## protonolysis reaction Si(OCH₃)(OH)₃(g) + H₂O(g) → Si(OH)₄(g) + CH₃OH(g)
PBE0-D3(BJ)//ωB97X-D3(BJ) results
enthalpy of reaction at 298 K: 2.1 kJ mol⁻¹

## the gas-phase protolysis PtF6 + H2O2 → Pt(OOH)F5 + HF
PBE0-D3(BJ)//ωB97X-D3(BJ) results
remark: the same calculation in ωB97M-V missed its lab check on transition metals' reaction enthalpies; a species has a lower, rearranged form; strong spin-orbit coupling is left out
enthalpy of reaction at 298 K: -171.6 kJ mol⁻¹

## exchange reaction TaI₅(g) + BCl₃(g) → TaClI₄(g) + BCl₂I(g)
ωB97M-V//ωB97X-D3(BJ) results
remark: not checked against measurements
enthalpy of reaction at 298 K: 9.5 kJ mol⁻¹
Gibbs free energy of reaction at 100 °C and 1 bar: 1.6 kJ mol⁻¹
Gibbs free energy of reaction at 200 °C and 1 bar: -1.0 kJ mol⁻¹
Gibbs free energy of reaction at 300 °C and 1 bar: -3.6 kJ mol⁻¹
Gibbs free energy of reaction at 400 °C and 1 bar: -6.4 kJ mol⁻¹

## the gas-phase protolysis TaH3Cp2 + HCOOH → TaH2(HCOO)Cp2 + H2
PBE0-D3(BJ)//ωB97X-D3(BJ) results
remark: the same calculation in ωB97M-V missed its lab check on transition metals' reaction enthalpies
enthalpy of reaction at 298 K: -42.6 kJ mol⁻¹

## gas-phase addition Mo((CH3)3CN)2Cl2 + CH3OH → Mo((CH3)3CNH)((CH3)3CN)(CH3O)Cl2
r2SCAN-D4//ωB97X-D3(BJ) results
remark: not checked against measurements
enthalpy of reaction at 298 K: -64.0 kJ mol⁻¹

## gas-phase silylation reaction Sc(N(CH₃)₂)3 + Si₂H₆ → Sc(N(CH₃)₂)2(SiH₃) + SiH₃N(CH₃)₂
r2SCAN-D4//ωB97X-D3(BJ) results
remark: not checked against measurements
enthalpy of reaction at 298 K: 48.5 kJ mol⁻¹

## gas-phase reaction between Hf(N(CH₃)₂)4 and Al(CH₃)₃ that forms Hf(N(CH₃)₂)3(CH₃) and Al(N(CH₃)₂)(CH₃)₂
PBE0-D3(BJ)//ωB97X-D3(BJ) results
remark: not checked against measurements
enthalpy of reaction at 298 K: 6.0 kJ mol⁻¹

## protonolysis reaction WF₆(g) + CH₃CH₂OH(g) → W(CH₃CH₂O)F₅(g) + HF(g)
r2SCAN-D4//ωB97X-D3(BJ) results
remark: the same calculation in ωB97M-V missed its lab check on transition metals' reaction enthalpies
enthalpy of reaction at 298 K: -17.5 kJ mol⁻¹

## gas-phase ligand exchange Rh(CH2CHCH2)3 + Al(N(CH3)2)3 → Rh(CH2CHCH2)2(N(CH3)2) + Al(CH2CHCH2)(N(CH3)2)2
ωB97M-V//ωB97X-D3(BJ) results
remark: not checked against measurements
enthalpy of reaction at 298 K: 159.0 kJ mol⁻¹
Gibbs free energy of reaction at 100 °C and 1 bar: 145.6 kJ mol⁻¹
Gibbs free energy of reaction at 200 °C and 1 bar: 142.8 kJ mol⁻¹
Gibbs free energy of reaction at 300 °C and 1 bar: 140.0 kJ mol⁻¹
Gibbs free energy of reaction at 400 °C and 1 bar: 137.4 kJ mol⁻¹

## exchange reaction IrCl₃(g) + AlH(CH₃)₂(g) → IrHCl₂(g) + Al(CH₃)₂Cl(g)
ωB97M-V//ωB97X-D3(BJ) results
remark: not checked against measurements; strong spin-orbit coupling is left out
enthalpy of reaction at 298 K: -202.2 kJ mol⁻¹
Gibbs free energy of reaction at 100 °C and 1 bar: -201.9 kJ mol⁻¹
Gibbs free energy of reaction at 200 °C and 1 bar: -202.0 kJ mol⁻¹
Gibbs free energy of reaction at 300 °C and 1 bar: -202.1 kJ mol⁻¹
Gibbs free energy of reaction at 400 °C and 1 bar: -202.2 kJ mol⁻¹

## the gas-phase abstraction Ni(acac)2 + NH2 → Ni(CH3C(O)CHC(CH2)O)(acac) + NH3, acac: acetylacetonate
PW6B95-D3(BJ)//ωB97X-D3(BJ) results
remark: the same calculation in ωB97M-V missed its lab check on transition metals' reaction enthalpies; a ground state's spin is unsure
enthalpy of reaction at 298 K: -58.3 kJ mol⁻¹

## gas-phase protolysis SiH3N(CH3)2 + (CH3)2NNH2 → SiH2(N(CH3)2)(NHN(CH3)2) + H2
CCSD(T)//ωB97X-D3(BJ) results
enthalpy of reaction at 298 K: -63.2 kJ mol⁻¹

## gas-phase ligand exchange TiHCpCl2 + BH3 → TiH2CpCl + BH2Cl
PW6B95-D3(BJ)//ωB97X-D3(BJ) results
remark: not checked against measurements
enthalpy of reaction at 298 K: 92.7 kJ mol⁻¹

## the gas-phase abstraction Rh(MeCp)(chd) + OH → Rh(cyclo[CH2CHCHCHCHCH])(MeCp) + H2O, chd: 1,3-cyclohexadiene
ωB97M-V//ωB97X-D3(BJ) results
remark: this method missed its lab check on transition metals' reaction enthalpies
enthalpy of reaction at 298 K: -151.4 kJ mol⁻¹
Gibbs free energy of reaction at 100 °C and 1 bar: -158.7 kJ mol⁻¹
Gibbs free energy of reaction at 200 °C and 1 bar: -160.6 kJ mol⁻¹
Gibbs free energy of reaction at 300 °C and 1 bar: -162.5 kJ mol⁻¹
Gibbs free energy of reaction at 400 °C and 1 bar: -164.3 kJ mol⁻¹

## protonolysis reaction MoBr₄(g) + H₂O₂(g) → Mo(OOH)Br₃(g) + HBr(g)
PBE0-D3(BJ)//ωB97X-D3(BJ) results
remark: the same calculation in ωB97M-V missed its lab check on transition metals' reaction enthalpies
enthalpy of reaction at 298 K: 11.4 kJ mol⁻¹

## the gas-phase addition MoO2Cl2 + GeH4 → Mo(GeH3O)(OH)Cl2
PW6B95-D3(BJ)//ωB97X-D3(BJ) results
remark: not checked against measurements
enthalpy of reaction at 298 K: -20.3 kJ mol⁻¹

## gas-phase oxidative addition of HI to the acetylacetonate complex Rh(C₂H₄)₂(acac), yielding the iodine-bearing product RhH(C₂H₄)₂(acac)I, acac: acetylacetonate
PBE0-D3(BJ)//ωB97X-D3(BJ) results
remark: the same calculation in ωB97M-V missed its lab check on transition metals' reaction enthalpies; a species has a lower, rearranged form
enthalpy of reaction at 298 K: -22.2 kJ mol⁻¹

## gas-phase reaction MoOCl4 + Si(OOH)(OSiH3)3 → Mo(OOSi(OSiH3)3)(OH)Cl4, second reactant: a molecular model of a hydroperoxide; surface modeled: silica
PBE0-D3(BJ)//ωB97X-D3(BJ) results
remark: not checked against measurements; the new group bends back onto the metal, which a surface may not allow
enthalpy of reaction at 298 K: 27.2 kJ mol⁻¹

## vapor-phase reaction of the amidinate Rh(Me-amd)(CO) with SiH₂Cl₂ yielding RhH(Me-amd)(SiHCl₂)(CO), Me-amd: N,N'-dimethylacetamidinate
ωB97M-V//ωB97X-D3(BJ) results
remark: this method missed its lab check on transition metals' reaction enthalpies
enthalpy of reaction at 298 K: -182.5 kJ mol⁻¹
Gibbs free energy of reaction at 100 °C and 1 bar: -110.9 kJ mol⁻¹
Gibbs free energy of reaction at 200 °C and 1 bar: -91.2 kJ mol⁻¹
Gibbs free energy of reaction at 300 °C and 1 bar: -71.6 kJ mol⁻¹
Gibbs free energy of reaction at 400 °C and 1 bar: -52.1 kJ mol⁻¹

## the gas-phase ligand exchange RhF6 + Zn(C2H5)2 → Rh(C2H5)F5 + Zn(C2H5)F
PW6B95-D3(BJ)//ωB97X-D3(BJ) results
remark: not checked against measurements; a species has a lower, rearranged form; a species is a high-lying quartet, not what would really form
enthalpy of reaction at 298 K: -251.6 kJ mol⁻¹

## protonolysis reaction Ga(CH₃)₃ + HN(CH₃)₂ → Ga(N(CH₃)₂)(CH₃)₂ + CH₄ in the gas phase
r2SCAN-D4//ωB97X-D3(BJ) results
enthalpy of reaction at 298 K: -74.5 kJ mol⁻¹

## exchange reaction PtH₃F₃(g) + AlH₃(g) → PtH₄F₂(g) + AlH₂F(g)
CCSD(T)//ωB97X-D3(BJ) results
remark: not checked against measurements; a species has a lower, rearranged form; strong spin-orbit coupling is left out; a species is a high-lying triplet, not what would really form
enthalpy of reaction at 298 K: -305.9 kJ mol⁻¹

## the gas-phase protolysis SiH2F2 + H2 → SiH3F + HF
PW6B95-D3(BJ)//ωB97X-D3(BJ) results
enthalpy of reaction at 298 K: 140.0 kJ mol⁻¹

## gas-phase abstraction Si(CH3)3(N(CH3)2) + O → Si(CH3)3(N(CH2)(CH3)) + OH
ωB97M-V//ωB97X-D3(BJ) results
enthalpy of reaction at 298 K: -52.6 kJ mol⁻¹
Gibbs free energy of reaction at 100 °C and 1 bar: -64.9 kJ mol⁻¹
Gibbs free energy of reaction at 200 °C and 1 bar: -68.6 kJ mol⁻¹
Gibbs free energy of reaction at 300 °C and 1 bar: -72.4 kJ mol⁻¹
Gibbs free energy of reaction at 400 °C and 1 bar: -76.3 kJ mol⁻¹